| Crystal | System | Theory | Remark | Result |
|---|---|---|---|---|
| a-InGaO (In:Ga = 2:1) | O atom (bonded to 3 In and 1 Ga; 2.35 Å from the defect) at an O vacancy (charge +2; the missing O was bonded to 2 In and 2 Ga; nearest metals In at 2.1 Å, Ga at 2.2 Å, In at 2.2 Å, Ga at 2.5 Å and Ga at 3.7 Å) | LAK on r2SCAN geometries | such values missed their lab check; a learned potential made the glass | quadrupole coupling C_Q of ¹⁷O 3.72 MHz |
| In-Ga-Zn oxide (amorphous, 1:1:2 metal atomic ratio) | O atom (bonded to 2 Ga and 1 Zn; 3.95 Å from the defect) at an O vacancy holding one H (charge +1; as H on metal; the missing O was bonded to 1 In, 1 Ga and 2 Zn; nearest metals Ga at 1.8 Å, Zn at 2.2 Å, In at 2.5 Å, Zn at 2.9 Å and Ga at 3.2 Å) | HSE06 on r2SCAN geometries | such values missed their lab check; a learned potential made the glass | quadrupole coupling C_Q of ¹⁷O 4.05 MHz |
| In-Ga-Zn oxide (amorphous, 4:1:1 metal atomic ratio) | O atom (bonded to 3 In; to 4 In without the defect; 2.35 Å from the defect) at an O vacancy (charge +2; the missing O was bonded to 4 In; nearest metals In at 2.0 Å, In at 2.6 Å, In at 2.6 Å, In at 2.7 Å and In at 3.6 Å) | r2SCAN meta-GGA | such values missed their lab check; a learned potential made the glass; includes a lasting rearrangement of the glass | quadrupole coupling C_Q of ¹⁷O 2.75 MHz; field-gradient asymmetry η 0.76 |
| amorphous In-Zn oxide (In:Zn = 1:5) | O atom (bonded to 1 In and 3 Zn; 3.91 Å from the defect) at an O vacancy (charge 0; the missing O was bonded to 2 In and 2 Zn; nearest metals In at 1.7 Å, Zn at 1.9 Å, Zn at 2.1 Å, In at 2.9 Å and Zn at 3.2 Å) | HSE06 on r2SCAN geometries | such values missed their lab check; a learned potential made the glass; it may ionize in a larger cell | quadrupole coupling C_Q of ¹⁷O 1.34 MHz |
| a-InZnO (In:Zn = 1:2) | O atom (bonded to 1 In and 3 Zn; 3.68 Å from the defect) at interstitial H (charge -1; as H on metal; nearest metals Zn at 1.7 Å, Zn at 1.7 Å, Zn at 2.6 Å, Zn at 2.7 Å and Zn at 2.9 Å) | LAK on r2SCAN geometries | such values missed their lab check; a learned potential made the glass; usually not the lowest form at this charge; includes a lasting rearrangement of the glass | quadrupole coupling C_Q of ¹⁷O -1.01 MHz |
| amorphous In-Ga-Zn oxide (In:Ga:Zn = 1:3:6) | O atom (bonded to 1 Ga and 2 Zn at 1.79 to 1.94 Å), defect-free, quenched sample 6 | HSE06 on r2SCAN geometries | such values missed their lab check; a learned potential made the glass | quadrupole coupling C_Q of ¹⁷O -4.35 MHz |
| a-InZnO (In:Zn = 1:1) | O atom (bonded to 3 In at 2.08 to 2.16 Å), non-defective cell, melt-quench realization 7 | r2SCAN meta-GGA | such values missed their lab check; a learned potential made the glass | quadrupole coupling C_Q of ¹⁷O 4.26 MHz; field-gradient asymmetry η 0.67 |
| amorphous In-Ga oxide (In:Ga = 1:5) | O atom (bonded to 3 Ga; 3.80 Å from the defect) at an O vacancy with one H 2.2 Å away (charge -1; as H on metal; the missing O was bonded to 3 Ga; the metals nearest to the vacant site are Ga at 1.5 Å, Ga at 1.6 Å, Ga at 2.2 Å, In at 3.2 Å and Ga at 3.4 Å) | LAK on r2SCAN geometries | such values missed their lab check; a learned potential made the glass; metals trap two of the electrons, and in HSE06 such forms are almost never as stable as charge +1 | quadrupole coupling C_Q of ¹⁷O -5.10 MHz |